V_O with NH added, near the amorphous SiO2/amorphous InGaZnO4 interface, in the amorphous InGaZnO4, 6.4 Å away from interface 1 by HISS (remark: one site in one model; shallow levels aren't counted; the passivant doesn't stay bonded at the defect; a nearby site is lower; a lower state of another sort isn't counted; includes a wider rearrangement of the stack; a more oxidized form may be more stable) → lowest-formation-energy charge state with the Fermi level at the valence band edge of amorphous InGaZnO4 6 e